Q: What does r²SCAN give for NbSi2 (Cmcm, No. 63)?
A: The density is 5.50 g/cm³, the signed distance to the hull of all other phases (positive above) is 136 meV/atom, the crystal binding energy relative to isolated atoms is 5.65 eV/atom and the total density of states (TDOS) at EF is 0.38 per eV per atom.
Experiment gives NbSi2 (hexagonal, P6222) a density of 5.6 g/cm³.

Task: estimate the r²SCAN result for Sr5In (P21/c).
Answer: maximum on-site magnetic moment 0.22 μB, saturation magnetization 0.03 T and absolute spin polarisation at the Fermi level 48 %

Q: What does r²SCAN give for CrGe8Na2Te11 (P1, No. 1)?
A: The cell volume per atom is 27.5 Å3/atom.

Task: estimate the r²SCAN result for Nb4Co3NiSn4 (P-43m).
Answer: cell volume per atom 17.5 Å3/atom

Task: estimate the r²SCAN result for the (101) Na2S4TiZn surface (I-4, No. 82) (remark: perhaps lowered by a distortion).
Answer: specific surface energy 0.38 J/m^2

Task: estimate the r²SCAN result for AuO6TaW (C2221, No. 20).
Answer: net magnetization 0.00 Bohr magnetons per atom

Q: What does RPBE give for the (101) CuGa3Ge6Lu6Ni2Y6 surface (Pm, No. 6)?
A: The N adsorption energy (RPBE) is -2.25 eV.

Q: What does r2SCAN+rVV10 give for ordered Mg0.5Hg0.5Te (F-43m, No. 216)?
A: The theoretical band-gap energy is 0.66 eV.

Task: estimate the r2SCAN+U result for CuMo7O48Ta16 (P1, No. 1).
Answer: density 8.17 g/cm³ and signed distance to the hull of all other phases (positive above) 152 meV/atom

Task: estimate the r²SCAN result for Al13N14Y (C222, No. 21).
Answer: enthalpy of formation -1.55 eV/atom

Task: estimate the r²SCAN result for the (115) AlNb4 surface (Fmmm, No. 69).
Answer: specific surface energy 2.12 J/m^2

Q: What does r²SCAN give for Nb2N3 (P42/nmc)?
A: The elastic shear modulus is 173 GPa and the Young's modulus E is 441 GPa.

Q: What does GGA-PBEsol give for C4Hg2Ta3Zr2 (P-3m1, No. 164)?
A: The bulk modulus B is 189 GPa.

Task: estimate the r²SCAN result for BaCu3 (P-3).
Answer: density 5.77 g/cm³, signed distance to the hull of all other phases (positive above) 83 meV/atom, crystal binding energy relative to isolated atoms 3.38 eV/atom and total density of states (TDOS) at EF 0.58 per eV per atom

Q: What does HSE give for CsGaH3 (P-1, No. 2)?
A: The theoretical band-gap energy is 4.12 eV.

Task: estimate the r²SCAN result for La4Si2O7Se3 (I41/amd).
Answer: net magnetization 0.00 Bohr magnetons per atom

Task: estimate the HSE result for α-AlLiO2.
Answer: theoretical smallest direct gap 8.53 eV

Task: estimate the r²SCAN result for the (110) surface of W2AlSi3 (P4mm).
Answer: electron work function 4.23 eV

Task: estimate the r²SCAN result for the (411) Ge3Y4 surface (I-43d, No. 220).
Answer: specific surface energy 1.40 J/m^2

Q: What does r²SCAN give for Au8N3Ti4 (P-3m1, No. 164)?
A: The enthalpy of formation is -0.86 eV/atom.

Q: What does r2SCAN+rVV10 give for Cs2I2Nb40Sb11Te4 (Imm2, No. 44)?
A: The average surface energy γ_avg of the Wulff particle is 0.35 J/m^2, the surface area fraction of the dominant form on the equilibrium crystal shape is 87 %, the flatness of the equilibrium crystal shape is 11.88, the Wulff shape elongation is 1 and the sphericity of the equilibrium crystal shape is 0.40.

Q: What does r²SCAN give for GeNi4Sc (F-43m, No. 216)?
A: The bulk modulus B is 161 GPa.

Q: What does RPBE give for Cd3Pd2 (P4132, No. 213) (remark: on (111))?
A: The DFT-RPBE potential of zero charge (pzc) is -0.76 V and the Cdl (RPBE) is 20.2 μF/cm².

Task: estimate the r²SCAN result for the (001) surface of TiHg2 (I4/mmm) (slab: large).
Answer: r²SCAN ΔE_ads(F) -0.12 eV

Task: estimate the RPBE result for S4TlZr2 (P21/m, No. 11) (compare: mixture).
Answer: V_RPBE 27.50 Å3/atom and RPBE enthalpy of formation ΔHf at 0 K -1.355 eV/atom

Task: estimate the r²SCAN result for the (10-10) As8GeTi9 surface (P-6m2, No. 187) (remark: on the first side of (10−10), next to Ti).
Answer: energy barrier for dissociating gaseous H2 on the surface (r²SCAN) 0.02 eV, r2SCAN H2* dissociation barrier 0.25 eV, r2SCAN TS energy for H2 dissociation relative to the gas-phase molecule and clean surface 0.02 eV and adsorption energy ΔE_ads of H2 dissociated into neighboring fragments, calculated with r2SCAN -0.03 eV

Q: What does r²SCAN give for MgAl2O4 (Pmma)?
A: The density is 3.55 g/cm³, the signed distance to the hull of all other phases (positive above) is 34 meV/atom and the crystal binding energy relative to isolated atoms is 6.11 eV/atom.
In the lab, MgAl2O4 (Fd-3m) shows a cohesive energy of 6.101 eV per atom. In the lab, MgAl2O4 (spinel, Fd-3m) shows a density of 3581 kg/m³, or 3.581 g/cm³.

Q: What does r2SCAN+D4 give for GeLiSSe (P21/c, No. 14)?
A: The cell volume per atom is 23.1 Å3/atom.

Q: What does r²SCAN give for Cu2NiSn3 (P63/mcm, No. 193)?
A: The density is 8.32 g/cm³, the signed distance to the hull of all other phases (positive above) is 9 meV/atom, the crystal binding energy relative to isolated atoms is 3.75 eV/atom and the total density of states (TDOS) at EF is 0.34 per eV per atom.

Q: What does r2SCAN+rVV10, against HSE06's band edges give for H_i in Hg2ITl (Cmcm, No. 63)?
A: The depth of the defect's deepest level from the nearer band edge is 0.11 eV, the EC − ED is 0.11 eV and the ΔE_form(H_i, q = +1) at the VBM is 1.72 eV.

Task: estimate the r2SCAN+rVV10 result for the (010) ordered OsAs0.5P1.5 surface (Pm, No. 6).
Answer: specific surface energy 2.24 J/m^2

Task: estimate the r2SCAN+rVV10 result for ordered InSe0.75S0.25 (P63mc, No. 186).
Answer: enthalpy of formation -0.66 eV/atom